{"compound": "Y3Au2Ga", "space_group": "P4/mmm", "method": "r2SCAN meta-GGA", "lattice constant a [Å]": 3.574, "lattice constant c [Å]": 10.80, "density [g/cm³]": 8.794, "mean distance to the nearest neighbour [Å]": 3.091, "shortest distance between two atoms [Å]": 3.079}
{"compound": "ordered K0.2Na0.8I", "space_group": "Immm", "system": "neutral K-on-Na antisite (site 1 of 2), 30-atom cell, from the pure elements", "method": "SOGGA", "formation energy [eV]": -0.29}
{"compound": "Ni3FeP2", "space_group": "C2/c", "method": "GGA-PBEsol", "remark": "doubtful: it relaxed to a cell whose proportions differ from the given one's by over 8%", "formation energy [eV/atom]": -0.58}
{"compound": "Zn2Cd4S5Se", "space_group": "P1", "method": "r2SCAN meta-GGA", "formation energy [eV/atom]": -0.86}
{"compound": "In5NP2Sb2 (11-20)", "space_group": "R3m", "system": "8.4 Å film", "method": "rev-vdW-DF2", "ionization energy [eV]": 5.03}
{"compound": "MoW5N6", "space_group": "P3m1", "method": "r2SCAN meta-GGA", "density of states within about 0.4 eV of the Fermi level [states/eV per atom]": 0.641}
{"compound": "ordered Mg0.5Zn0.5S0.625Se0.375", "space_group": "P3m1", "system": "neutral Zn vacancy (site 1 of 4), 48-atom cell, from the pure elements", "method": "GGA-PBEsol", "remark": "doubtful", "formation energy [eV]": 4.23}
{"compound": "Ge2SnN4", "space_group": "R3m", "method": "DFT-LDA", "remark": "doubtful: it includes the strain energy of another functional's geometry", "formation energy [eV/atom]": -0.19}
{"compound": "ZrTiTa2Si8", "space_group": "Pmm2", "system": "Pb substituting for Ti, 1 in 4", "method": "HSE06 hybrid DFT", "density of states within about 0.4 eV of the Fermi level [states/eV per atom]": 0.304}
{"compound": "ZrIBr2", "space_group": "Cmcm", "method": "SCAN+rVV10", "formation energy [eV/atom]": -1.63}
{"compound": "Ga2Pd4LaCa", "system": "(11-20) film, about 9 Å thick", "method": "vdW-DF-cx", "density of states within about 0.2 eV of the Fermi level [states/eV per atom]": 0.558}
{"compound": "CuAg3Pd12", "space_group": "P4/mmm", "system": "neutral Ag-on-Pd antisite (site 5 of 5), 32-atom cell", "method": "r2SCAN meta-GGA", "mean outward shift of the defect site's first shell of neighbours [Å]": 0.011, "largest shift of a host atom [Å]": 0.026}
{"compound": "Al2Ni4TiSc", "space_group": "Amm2", "method": "HSE06 hybrid DFT", "computed band gap [eV]": 0.00}
{"compound": "ScSbTe", "space_group": "Pnma", "method": "PET-OMAD-S (machine-learned potential)", "remark": "without LO-TO splitting", "highest zone-center phonon frequency [cm-1]": 232}
{"compound": "ZrNbMoN3", "space_group": "P-3m1", "system": "Sn substituting for Mo, 1 in 8", "method": "r2SCAN+D3(BJ)", "substitution energy [eV]": 3.08}
{"compound": "SnW3S7Se", "space_group": "P3m1", "system": "As substituting for S (site 7 of 7), 1 in 21", "method": "r2SCAN meta-GGA", "density of states within about 0.4 eV of the Fermi level [states/eV per atom]": 0.151}
{"compound": "VAg3S3Se", "space_group": "R3m", "system": "neutral vanadium self-interstitial, 32-atom cell", "method": "DD-RSH-CAM", "computed gap between filled and empty levels [eV]": 1.484, "net spin moment of the cell [μB]": 5, "largest spin moment on one atom [μB]": 2.525}
{"compound": "Zn2Rh2Y", "space_group": "P4/mbm", "method": "MACE-MPA-0 (machine-learned potential)", "remark": "without LO-TO splitting", "highest zone-center phonon frequency [cm-1]": 241}
{"compound": "RhBiBr6", "space_group": "C2", "system": "sheet, 1 layer", "method": "TM", "ionization energy [eV]": 6.41}
{"compound": "ordered W0.5Mo0.5Se1.5Te0.5", "space_group": "P-6m2", "system": "neutral Te-on-W antisite, 48-atom cell", "method": "DD-RSH-CAM", "remark": "doubtful: a hybrid seldom loses a moment, so this one has probably kept a false state from its start", "computed widest gap near the Fermi level [eV]": 0.272, "net spin moment of the cell [μB]": 0.000, "largest spin moment on one atom [μB]": 0.007}
{"compound": "actinium oxybromide (100)", "space_group": "P4/nmm", "system": "8.5 Å film", "method": "MACE-MPA-0 (machine-learned potential)", "surface energy [J/m2]": 0.59}
{"compound": "AgRhCa2N", "space_group": "P4/mmm", "method": "r2SCAN meta-GGA", "volume [Å³/atom]": 19.1}
{"compound": "In4ZnCa5", "system": "(110) film, about 8 Å thick, with Cd for the outermost In", "method": "r2SCAN meta-GGA", "work function [eV]": 3.27}
{"compound": "Pt12AlGa3", "space_group": "P-42m", "method": "r2SCAN meta-GGA", "density [g/cm³]": 17.90, "mean distance to the nearest neighbour [Å]": 2.599, "lattice constant a [Å]": 5.500, "lattice constant c [Å]": 7.903, "mean distance from Al to its 12 nearest neighbours [Å]": 2.764, "mean distance from Ga to its 12 nearest neighbours [Å]": 2.774}
{"compound": "BiSn3Te4 (10-10)", "space_group": "R-3m", "system": "5.3 Å film", "method": "DFT-LDA", "work function [eV]": 4.18}
{"compound": "delafossite CuYO2", "space_group": "R-3m", "system": "Au substituting for Cu, 1 in 7", "method": "DFT-LDA", "remark": "doubtful: it includes the strain energy of another functional's geometry", "substitution energy [eV]": 0.63}
{"compound": "CuCo3 (110)", "space_group": "P4/mmm", "system": "8.7 Å film", "method": "HSE06 hybrid DFT", "remark": "doubtful: it includes the strain energy of another functional's geometry", "surface energy [J/m2]": 1.59}
{"compound": "HfZr2MoN4", "space_group": "P3m1", "system": "neutral Zr-on-Hf antisite, 32-atom cell", "method": "r2SCAN+SOC", "density of states within about 0.4 eV of the Fermi level [states/eV per atom]": 0.503}
{"compound": "SnZnSc", "space_group": "Pnma", "system": "neutral Sn vacancy, 24-atom cell", "method": "r2SCAN meta-GGA", "density of states within about 0.4 eV of the Fermi level [states/eV per atom]": 0.514}
{"compound": "ordered SrZn0.25Hg0.75O2", "space_group": "R-3m", "method": "GGA-PBEsol", "volume [Å³/atom]": 19.7}
{"compound": "AlCo2Mo (110)", "space_group": "P4/mmm", "system": "3.8 Å film", "method": "HISS", "work function [eV]": 4.23}
{"compound": "Ga5FeRu4 (101)", "space_group": "P4/mmm", "system": "11.7 Å film", "method": "HSE06 hybrid DFT", "computed band gap [eV]": 0.00}